Simulation summary

crystal	symmetry	system	functional	remark	calculated bandgap energy [eV]
YLuN2	No. 164	at 8 GPa	PBEsol	-	0.0
CrSCl	Pmmn	-	GW (G0W0@HSE06)	doubtful	2.7
BaNb6O16	No. 38	-	r2SCAN	-	2.1
Hf3Zr3CoSb2	No. 189	-	HSE06	-	0.0